Compound	System	Method	Remark	Result
Al2O3 on InGaZn4O7 (both amorphous)	Ga atom (bonded to 3 O at 1.86 to 1.89 Å and 1 N at 1.88 Å; bonded to the added N; 0.4 Å into the amorphous Al2O3 from the interface) at an O vacancy with added NH (charge 0; at the interface) in a stack	HSE06 ΔSCF	atoms' shifts narrowly missed their lab check; one small model of the interface; includes a wider rearrangement of the stack; atoms move off their sites	Ga 2p core-level shift relative to the same atom in the defect-free structure -0.81 eV
indium gallium oxide (amorphous, 3 In per 1 Ga)	Ga atom (neighbours O at 1.79, 1.82 and 1.83 Å; H at 1.67 Å; nearest metal Ga at 3.06 Å; 1.67 Å from the defect) at an O vacancy holding one H (charge -1; as H on metal; the missing O was bonded to 2 In and 2 Ga; nearest metals Ga at 2.0 Å, In at 2.2 Å, In at 2.4 Å, Ga at 2.5 Å and Ga at 3.3 Å)	HSE06 ΔSCF on r2SCAN geometries	not checked against measurements; a learned potential made the glass; it may ionize in a larger cell; metals trap two of the electrons, and in HSE06 such forms are almost never as stable as charge +1; includes a lasting rearrangement of the glass; without the cell's charged background, about 0.2 eV higher per unit of positive charge	Ga 2p core-level shift (CLS) from the mean Ga binding energy in the pristine film -0.11 eV